Simulation summary

hexagonal NbSi$_2$, (0001) slab, t$_{film}$ = 8.8 Å by RPBE (remark: doubtful: it includes the strain energy of another functional's geometry) → E$_{surf}$ 2.1 J/m²
cuprite-type Ag$_2$O (No. 224), neutral silver vacancy (V$_{\mathrm{Ag}}$), silver-rich, 48 atoms/cell by PBE+D4 (remark: doubtful: it includes the strain energy of another functional's geometry) → formation enthalpy -0.2 eV
monoclinic Bi$_4$Sb$_4$Te$_5$Se$_7$ (No. 10) by MACE-MPA-0 (machine-learned potential) (remark: doubtful: it includes the strain energy of another functional's geometry) → mixing energy relative to BiSbTe$_3$ and BiSbSe$_3$ in the C2/m structure -2.066 meV atom⁻¹
cubic RbF (No. 225), (001) slab, t$_{film}$ = 5.5 Å by LAK (remark: doubtful: it includes the strain energy of another functional's geometry) → E$_{surf}$ 0.2 J/m²
chalcopyrite AgAlS2 (I-42d), As substituting for S, 1 in 16 by DFT-PBEsol → cell parameter a 5.639 Å, cell length c 10.51 Å, average of the 4 shortest interatomic distances from the doping site 2.466 Å, relative change in volume per atom 0.981 %
trigonal GaAl$_2$As$_3$ (No. 156) by PBEsol0 → computed widest band gap in the vicinity of the Fermi level 2.650 eV, computed E$_{gap}$ (HOMO-LUMO) 2.650 eV
CdMnSe2 (R3m), (11-20) surface, 4.3 Å film by DFT-PBE → ionization potential (IP) 4.9 eV
H4MgCdO4 (C2/m) by PBE+D3(BJ) → computed E$_g$^dir 2.959 eV
monoclinic FeMoPSb (No. 6) by DFT-PBE → cell parameter a 6.062 Å, b 3.313 Å, cell length c 6.267 Å, angle between the a and c axes of the conventional cell 90.14 deg
tetragonal PbTiO$_3$ (No. 99), chlorine substituting for oxygen (Cl$_{\mathrm{O}}$) (next to 1 Ti), with 5.56% chlorine by DFT-PBEsol (remark: doubtful: the moment doesn't fit the electron count, so bands are partly filled on this k-mesh) → net spin magnetization integrated over the cell 0.730 μB, highest spin moment of any atom 0.260 μB
rhombohedral ZnGeN$_2$ (No. 166), neutral nitrogen vacancy (V$_{\mathrm{N}}$), relative to the pure elements, supercell of 28 atoms by MACE-MPA-0 (machine-learned potential) → formation enthalpy 1.4 eV
orthorhombic Nb$_2$CrMnP$_2$ (No. 31) by MACE-MPA-0 (machine-learned potential) (remark: without LO-TO splitting) → highest Γ-point phonon frequency 401 cm⁻¹
trigonal ScInAl$_2$O$_6$ (No. 164) by DFT-PBEsol → formation energy from the elements -2.9 eV/atom
LaLuZr2O7 (Imma) by r2SCAN+rVV10 (remark: doubtful: the cell and its end members may not have kept one structure) → mixing energy relative to La$_2$Zr$_2$O$_7$ and Lu$_2$Zr$_2$O$_7$ in the Fd-3m structure 7.525 meV atom⁻¹
trigonal InGaAsSb (No. 156) by DFT-PBE → volume per atom 30 Å³ per atom
rock-salt NaCl (Fm-3m), (110) surface, 12.1 Å film by PBE+D3(BJ) (remark: doubtful: it includes the strain energy of another functional's geometry) → E$_{surf}$ 0.5 J/m²; vs observed: NaCl (Fm-3m): surface energy 0.3 J/m² (single crystal)